Crystal & Method & Mo-C distance to the leaving ligand in the reactant [Å] & Total Wiberg-Mayer bond order to the leaving ligand & Relaxed force constant of the bond that breaks [N/m] & Bader charge on the leaving ligand in the reactant [e] & Electronic dissociation energy to unrelaxed fragments [kJ/mol] \\
\hline
gas-phase reaction MoMe5 → MoMe4 + Me & PBE0-D3(BJ) & 2.120 & 0.91 & 198 & -0.33 & 246 \\